Calculated properties

- Na3MoO3N (No. 31), p-type carriers: HSE06 with spin–orbit coupling (remark: The holes are so heavy that they may hop rather than move in bands, which the calculation assumes) S (900 K, doping 1e+18 cm⁻³) 899 uV/K, S (900 K, doping 1e+19 cm⁻³) 700 uV/K, S (900 K, doping 1e+20 cm⁻³) 502 uV/K, S (900 K, doping 1e+21 cm⁻³) 302 uV/K
- AgZnPS4 (No. 82), conduction electrons: r2SCAN with spin–orbit coupling S (900 K, doping 1e+18 cm⁻³) -804 uV/K, S (900 K, doping 1e+19 cm⁻³) -606 uV/K, S (900 K, doping 1e+20 cm⁻³) -407 uV/K, S (900 K, doping 1e+21 cm⁻³) -207 uV/K